First-principles data

According to PET-OMAD-S (machine-learned potential), zincblende gallium monoarsenide (F-43m, cubic) (-1.2% uniaxial deformation along [110]) has a strain energy of 1.029 meV/atom and a uniaxial stress (tension positive) of -1.216 GPa. At the PBE+D3(BJ) level, antifluorite disodium selenide (Fm-3m, cubic) ((001) in-plane biaxial strain of +3%, no out-of-plane cell relaxation) shows a strain energy of 8.540 meV/atom and an average in-plane stress (tensile positive) of 1.677 GPa. At the rigid-ion Morse (force field) level, MgZnO2 (P4/mmm, tetragonal) ((110) plane strained biaxially by +2.4%) shows a strain energy of 9.951 meV/atom and an average in-plane stress (tensile positive) of 6.696 GPa. According to PBEsol, SnGeSi4 (I-4m2) (+1.5% biaxial strain in the (001) plane) has a strain energy of 4.119 meV/atom and an average in-plane stress (tensile positive) of 1.956 GPa. At the rSCAN level, CsAu (Pm-3m) (-1% biaxial strain in the (001) plane) shows a strain energy of 0.613 meV/atom and an average in-plane stress (tensile positive) of -0.232 GPa. At the PET-OMat-S (machine-learned potential) level, TiSiC2 (R3m, rhombohedral) (+1% uniaxial deformation along [1-100]) shows a strain energy of 0.843 meV/atom and a uniaxial stress (tension positive) of 2.478 GPa. At the PET-OMat-S (machine-learned potential) level, β-molybdenum diboride ((0001) plane strained biaxially by +1%) shows a strain energy of 3.483 meV/atom and an average in-plane stress (tensile positive) of 5.934 GPa. According to PET-OMat-S (machine-learned potential), BeCdSSe (P3m1, trigonal) ((0001) in-plane biaxial strain of -3.6%, no out-of-plane cell relaxation) has a strain energy of 21.52 meV/atom and an average in-plane stress (tensile positive) of -4.781 GPa. At the SevenNet-0+D3(BJ) (machine-learned potential) level, ScAlN2 (R3m, rhombohedral) (+1% uniaxial deformation along [1-100]) shows a strain energy of 0.747 meV/atom and a uniaxial stress (tension positive) of 1.929 GPa. According to PBEsol, zinc-blende AlP (F-43m) (+1.6% biaxial strain in the (110) plane, other dimensions held) has a strain energy of 6.476 meV/atom and an average in-plane stress (tensile positive) of 3.142 GPa. At the PBEsol level, Ta2NbN3 (R32, rhombohedral) ((0001) plane strained biaxially by +2.4%) shows a strain energy of 29.07 meV/atom and an average in-plane stress (tensile positive) of 17.69 GPa. According to PBE, B1 lead monosulfide ((001) plane strained biaxially by +3%) has a strain energy of 18.62 meV/atom and an average in-plane stress (tensile positive) of 3.385 GPa. At the Tersoff (force field) level, zincblende zinc monoxide ((001) plane strained biaxially by +1%) shows a strain energy of 1.042 meV/atom and an average in-plane stress (tensile positive) of 1.300 GPa. At the PBE+D3(BJ) level, GeSiC2 (P-6m2, hexagonal) (uniaxial ε_[1-100] = -3%, ε_⊥ = 0) shows a strain energy of 20.40 meV/atom and a uniaxial stress (tension positive) of -15.18 GPa. According to PET-OMat-S (machine-learned potential), Na3As-type trisodium antimonide ((0001) in-plane biaxial strain of +2%, no out-of-plane cell relaxation) has a strain energy of 3.680 meV/atom and an average in-plane stress (tensile positive) of 0.930 GPa. At the PBE level, zincblende zinc monosulfide ((001) plane strained biaxially by +2%) shows a strain energy of 3.882 meV/atom and an average in-plane stress (tensile positive) of 1.675 GPa.